Simulation summary

compound  symmetry  functional  result
Fe₂CoRh₆  Fmmm, #69  DFT (r2SCAN)  iron electric field gradient (V_zz) -1.75 ×10²¹ V/m²; (V_xx − V_yy)/V_zz at the Fe site 0.12; cobalt electric field gradient (V_zz) -2.47 ×10²¹ V/m²; (V_xx − V_yy)/V_zz at the Co site 0.09; magnitude of the Co quadrupole coupling constant 25.1 MHz; maximum cobalt nuclear quadrupole resonance (NQR) frequency 5.38 MHz
monocarbonate AFm (Ca₄Al₂(CO₃)(OH)₁₂·5H₂O)  -  r2SCAN+rVV10  carbon electric field gradient (V_zz) 3.00 ×10²¹ V/m²; (V_xx − V_yy)/V_zz at the C site 0.14
AgAu₇Ga₂Sn₂  I4/mmm, #139  DFT (r2SCAN)  tin electric field gradient (V_zz) -0.64 ×10²¹ V/m²; (V_xx − V_yy)/V_zz at the Sn site 0.49
YbMnSb₂  P4/nmm, #129  DFT (r2SCAN)  manganese electric field gradient (V_zz) 0.97 ×10²¹ V/m²; (V_xx − V_yy)/V_zz at the Mn site 0.00; magnitude of the Mn quadrupole coupling constant 7.74 MHz; maximum manganese nuclear quadrupole resonance (NQR) frequency 2.32 MHz